CO adsorbed on α-quartz SiO2(0001) with 9.7 geminal silanols per nm², coverage 0.70 per nm², intact | RPA+rSE@PBEsol//r2SCAN+rVV10 (remark: the same calculation in CCSD(T)-corrected RPA+rSE missed its lab check) | Ead (negative values indicate attraction to the surface): -0.14 eV